{"formula": "LaMgNiGa2", "sg": "#44", "xc": "r²SCAN", "states at the Fermi level [per eV per atom]": 0.56}
{"formula": "PaAsTe", "sg": "I4/mmm", "xc": "HSE06", "calculated band gap [eV]": 0.00}
{"formula": "CeAgNSe", "sg": "#129", "xc": "r²SCAN", "distance to the next valence band [eV]": 0.00}
{"formula": "C10H16Cu2I2NP", "sg": "P-1", "xc": "r2SCAN+rVV10", "mean Bader basin volume (N) [Å³]": 12.0, "mean Bader basin volume (H) [Å³]": 6.6, "mean Bader basin volume (Cu) [Å³]": 14.9, "mean Bader basin volume (C) [Å³]": 10.3, "mean Bader basin volume (P) [Å³]": 11.4, "mean Bader basin volume (I) [Å³]": 47.4}
{"formula": "CuS2O7", "sg": "#2", "xc": "r²SCAN", "nearest neighbours (S–O) [Å]": 1.43, "nearest neighbours (Cu–O) [Å]": 1.95}
{"formula": "Rb3CeV2O8", "sg": "#164", "xc": "r2SCAN+U", "volume [Å³/atom]": 18.4}
{"formula": "FeGa2S4", "sg": "#121", "xc": "r²SCAN", "distance to the next valence band of its spin [eV]": 0.79}
{"formula": "W6AlGe", "sg": "#200", "xc": "r²SCAN", "elastic constant (C11) [GPa]": 544, "elastic constant (C12) [GPa]": 142, "elastic constant (C44) [GPa]": 122}
{"formula": "La6NiAu2", "sg": "#14", "xc": "r²SCAN", "plasma frequency [eV]": 1.73, "rms Fermi velocity [×10⁵ m/s]": 1.81, "resistivity times mean free path [×10⁻¹⁶ Ω m²]": 32.3, "lowest plasma frequency [eV]": 1.59, "highest plasma frequency [eV]": 1.85, "resistivity times mean free path along best axis [×10⁻¹⁶ Ω m²]": 28.0}
{"formula": "Cr2MnCo", "sg": "#99", "xc": "r²SCAN", "plasma frequency [eV]": 1.98, "rms Fermi velocity [×10⁵ m/s]": 2.22, "resistivity times mean free path [×10⁻¹⁶ Ω m²]": 36.6, "lowest plasma frequency [eV]": 1.92, "highest plasma frequency [eV]": 2.00, "resistivity times mean free path along best axis [×10⁻¹⁶ Ω m²]": 35.1}
{"formula": "Y5P4Te", "sg": "#71", "xc": "r²SCAN", "resistivity times mean free path along worst axis [×10⁻¹⁶ Ω m²]": 53.9}
{"formula": "LaNb8O14", "sg": "Pbam", "xc": "r²SCAN", "states at the Fermi level [per eV per atom]": 0.16}